Simulation summary

Compound; Symmetry; Case; Theory; Remark; Result; lab value
Cl1 Li1; -; (10-10) surface slab, roughly 14 Å in thickness, outermost Cl sites occupied by Br; revPBE+D3(BJ); -; ionization potential 6.5 eV; -
hcp Ag; P63/mmc; (11-20) surface, 5.9 Å film; DFT-PBE; -; γ_surf 0.9 J m⁻²; Ag (Fm-3m): mean surface energy 1.14 J/m²
Ge2 Se2 Sn1 Te1; P3m1; -; HSE06@PBE; -; calculated direct gap Eg,dir 0.621 eV; -
Nb1 Ni1 Si1; F-43m; (110) surface, 3.9 Å thick layer; MACE-MPA-0 (machine-learned potential); -; γ_surf 2.0 J m⁻²; -
Al1 As4 Ga2 In1; R3m; (11-20) surface, 10.3 Å thick layer; PET-OMAD-S (machine-learned potential); -; γ_surf 0.6 J m⁻²; -
Ag1 O1 P1 Th1; P4/nmm; (100) surface, 7.9 Å thick layer; DFT (r2SCAN); -; "nearest-neighbor distance averaged over all atoms 2.412 Å; slab thickness between the outermost nuclei 6.005 Å; separation of the closest pair of atoms 2.176 Å"; -
CdHgZnTe3; P3m1; (11-20) surface, 9.0 Å film; PBE+D3(BJ); -; calculated band gap Eg 1.2 eV; -
Mg4SSeTe2; Amm2; Br substituting for S, 1 in 4; DFT-PBE; doubtful: it includes the strain energy of another functional's geometry; substitution energy 1.2 eV; -
cubic Laves phase NaPt2; -; neutral Va(Pt) defect, platinum-rich, 24 atoms/cell; SevenNet-0 (machine-learned potential); -; formation enthalpy 1.7 eV; -
Ta3Mo3Al2C4; P3m1; Nb substituting for Mo (site 3 of 3), 11.1% Nb; DFT-PBE; -; D(E) averaged from about 0.4 eV below to about 0.4 eV above EF 0.425 states/eV per atom; -
As3 P1 Ta2; Cm; neutral N(i) defect, 36-atom cell, chemical potentials of the pure elements; DFT (r2SCAN); doubtful: it includes the strain energy of another functional's geometry; formation enthalpy 2.0 eV; -
Cd1 Cl1 I3 Rb2; Immm; -; DFT-PBE; -; formation enthalpy -1.4 eV atom⁻¹; -